Computed values

Sr2Ca4TeSe2S3 (space group C2)
functional: optB86b-vdW
remark: doubtful: it includes the strain energy of another functional's geometry
formation energy from the elements: -2.1 eV/atom

CsBiS2 (space group R3m)
functional: GGA-PBEsol
formation energy from the elements: -0.8 eV/atom

LaRh2P2 (space group I4/mmm)
functional: GGA-PBEsol
formation energy from the elements: -1.1 eV/atom

LaSeF (space group R-3m)
functional: AM05
remark: doubtful: it includes the strain energy of another functional's geometry
formation energy from the elements: -2.9 eV/atom

Mn2Ge2STe3 (space group R3m)
functional: r2SCAN+rVV10
remark: not the ground state
formation energy from the elements: -0.3 eV/atom

Ru3Zn (space group Pmmm)
functional: r2SCAN+SOC
formation energy from the elements: 0.1 eV/atom

Cd4ZnSTe4 (space group R3m)
functional: SCAN+rVV10
remark: doubtful: it includes the strain energy of another functional's geometry
formation energy from the elements: -0.5 eV/atom

MgZnSi2Sb4 (space group I-4)
functional: rev-vdW-DF2
remark: doubtful: it includes the strain energy of another functional's geometry
formation energy from the elements: 0.0 eV/atom

SrGaSi (space group Pmmm)
functional: r²SCAN
formation energy from the elements: -0.6 eV/atom

ZrSc2Al9 (space group P-3m1)
functional: GGA-PBEsol
formation energy from the elements: -0.5 eV/atom

CsCo2P2 (space group I4/mmm)
functional: revTPSS
remark: doubtful: it includes the strain energy of another functional's geometry
formation energy from the elements: -0.5 eV/atom

LaNbSe4 (space group I41/a)
functional: TM
formation energy from the elements: -1.1 eV/atom

Ta2MoVS8 (space group Pmm2)
functional: rVV10
formation energy from the elements: -1.1 eV/atom

Cd2GeSiP4 (space group I-4)
functional: r²SCAN
formation energy from the elements: -0.2 eV/atom

MgY3C (space group Pm-3m)
functional: HSE
formation energy from the elements: -0.3 eV/atom

AgGaP2Se5S (space group P1)
functional: PET-OMat-S+D3(BJ) (machine-learned potential)
formation energy from the elements: -0.2 eV/atom